Within HSE06 hybrid DFT, a neutral Ga interstitial in Zr4FeGa [P4/mcc] (24-atom cell) is found to have a N(E) within ~0.4 eV of E_F of 0.756 states/eV per atom.